Simulation summary

Within DFT-LDA, the (001) surface plane of potassium tetrachloroferrate(III) in #14 (4.9 Å film) is found to have a calculated band gap Eg of 1.53 eV.